Computed values

| compound | space group | case | functional | result |
|---|---|---|---|---|
| LiRhSe2 | P-3m1 | at 4 GPa | WC | calculated lowest direct bandgap 0.490 eV |
| Rb2MgMnF6 | Fm-3m, cubic | magnetic moments reversed on every other (111) plane | TPSSh | calculated E_gap 5.15 eV |